crystal & symmetry & system & method & remark & result & measured \\
\hline
hexagonal perovskite CsMgCl$_3$ & - & - & GGA-PBE & - & lowest optical phonon at the zone centre (negative if imaginary) 29.31 cm⁻¹ & - \\
InBN$_2$ & #115 & uniaxial [110] strain of +1.5% & PBE+D3(BJ) & - & lowest optical phonon at the zone centre (negative if imaginary) 242.6 cm⁻¹ & - \\
wurtzite GaSb & - & - & r²SCAN & - & lowest optical phonon at the zone centre (negative if imaginary) 40.42 cm⁻¹ & - \\
lead strontium tin oxide PbSrSn$_2$O$_6$ & #25 & - & GGA-PBE & - & lowest optical phonon at the zone centre (negative if imaginary) 42.51 cm⁻¹ & - \\
CsP4F13 & I-4 & - & SevenNet-l3i5 (machine-learned potential) & - & lowest optical phonon at the zone centre (negative if imaginary) 23.70 cm⁻¹ & - \\
beta-GaSe & P63/mmc & +2.4% biaxial strain in the (0001) plane & PET-MAD-S 1.6+D3(BJ) (machine-learned potential) & - & lowest optical phonon at the zone centre (negative if imaginary) 19.30 cm⁻¹ & - \\
Y2InGaO6 & P-6m2 & - & GGA-PBE & - & lowest optical phonon at the zone centre (negative if imaginary) 33.81 cm⁻¹ & - \\
GeSi$_3$ & #156 & external pressure of 0.5 GPa & Tersoff (force field) & - & lowest optical phonon at the zone centre (negative if imaginary) 144.2 cm⁻¹ & - \\
Hf$_4$VCN$_4$ & #160 & - & SevenNet-l3i5 (machine-learned potential) & - & lowest optical phonon at the zone centre (negative if imaginary) 61.82 cm⁻¹ & - \\
MnCoAs & P4/nmm & - & MACE-MPA-0 (machine-learned potential) & - & lowest optical phonon at the zone centre (negative if imaginary) 118.5 cm⁻¹ & - \\
CaF2-type CoSi$_2$ & - & -1% equibiaxial strain in (001) & SevenNet-0 (machine-learned potential) & - & lowest optical phonon at the zone centre (negative if imaginary) 210.7 cm⁻¹ & - \\
CrSi2 & P6422 & +2.4% uniaxial strain along [0001], other dimensions held & PET-OMat-S+D3(BJ) (machine-learned potential) & - & lowest optical phonon at the zone centre (negative if imaginary) 211.8 cm⁻¹ & - \\
Sc2PbSnO6 & R3 & - & GGA-PBEsol & - & lowest optical phonon at the zone centre (negative if imaginary) 82.37 cm⁻¹ & - \\
rock-salt TaC & Fm-3m & -3% biaxial strain in the (001) plane & PET-OMat-S (machine-learned potential) & - & lowest optical phonon at the zone centre (negative if imaginary) 443.4 cm⁻¹ & - \\
TaNbB2 & R-3m & - & MACE-MPA-0 (machine-learned potential) & - & lowest optical phonon at the zone centre (negative if imaginary) 163.0 cm⁻¹ & - \\
Li$_2$SbPO$_6$ & #148 & - & GGA-PBEsol & - & lowest optical phonon at the zone centre (negative if imaginary) 160.9 cm⁻¹ & - \\
Na$_4$H$_3$F & #123 & +2.25% shear, axes [110] and [001] & SevenNet-l3i5 (machine-learned potential) & - & lowest optical phonon at the zone centre (negative if imaginary) 92.69 cm⁻¹ & - \\
Mo$_2$Se$_3$Te & #156 & -1% equibiaxial strain in (0001) & PBE+D3(BJ) & - & lowest optical phonon at the zone centre (negative if imaginary) 31.22 cm⁻¹ & - \\
CaPd2As2 & I4/mmm & -4.5% biaxial strain in the (001) plane & GGA-PBEsol & - & lowest optical phonon at the zone centre (negative if imaginary) 65.78 cm⁻¹ & - \\
beta-tin Si & - & - & GGA-PBE & - & lowest optical phonon at the zone centre (negative if imaginary) 139.6 cm⁻¹ & - \\
cubic WO$_3$ & - & uniaxial [110] strain of -1% & PET-OMAD-S (machine-learned potential) & - & lowest optical phonon at the zone centre (negative if imaginary) -199.5 cm⁻¹ & - \\
Nb-Mo compound NbMo & #65 & -1.5% equibiaxial strain in (100) & r²SCAN & doubtful: differences from other cells or methods may come from unequal k-meshes, smearings or other settings & lowest optical phonon at the zone centre (negative if imaginary) 197.4 cm⁻¹ & - \\
tungsten molybdenum nitride WMo$_3$N$_4$ & #10 & - & PET-OMat-S (machine-learned potential) & - & lowest optical phonon at the zone centre (negative if imaginary) -101.4 cm⁻¹ & - \\
SiGe & #156 & - & Tersoff (force field) & - & lowest optical phonon at the zone centre (negative if imaginary) 99.09 cm⁻¹ & - \\
magnesium cadmium zinc sulfide Mg$_2$CdZnS$_4$ & #121 & - & PET-MAD-S 1.6 (machine-learned potential) & - & lowest optical phonon at the zone centre (negative if imaginary) 81.80 cm⁻¹ & - \\
t-HfO$_2$ & - & -1.6% equibiaxial strain in (001) & GGA-PBEsol & - & lowest optical phonon at the zone centre (negative if imaginary) 112.0 cm⁻¹; mean electronic relative permittivity 5.128 & unstrained HfO2 (phase not stated): electronic permittivity = 4 (refractive index squared) \\
lithium hafnium fluoride Li$_2$HfF$_6$ & #162 & - & GGA-PBEsol & - & lowest optical phonon at the zone centre (negative if imaginary) 157.4 cm⁻¹; mean electronic relative permittivity 2.319; long-wavelength refractive index (mean over directions) 1.523; birefringence (extraordinary less ordinary index) 0.009 & - \\
K2AuNbO4 & P-6m2 & - & MACE-MPA-0 (machine-learned potential) & - & lowest optical phonon at the zone centre (negative if imaginary) -159.3 cm⁻¹ & - \\
Sb$_2$Te$_3$ & - & two-dimensional crystal, -1.5% equibiaxial in-plane strain & GGA-PBE & - & lowest optical phonon at the zone centre (negative if imaginary) 45.69 cm⁻¹ & - \\
delafossite AuAlO$_2$ & #166 & - & PBEsol+U+D3 & - & lowest optical phonon at the zone centre (negative if imaginary) 99.60 cm⁻¹ & - \\
TiV2NbO8 & Pm & - & PET-OMat-S (machine-learned potential) & - & lowest optical phonon at the zone centre (negative if imaginary) 34.29 cm⁻¹ & - \\
Pt-Tl-Pb compound Pt$_5$TlPb & #123 & - & PET-MAD-S 1.6 (machine-learned potential) & - & lowest optical phonon at the zone centre (negative if imaginary) 55.13 cm⁻¹ & - \\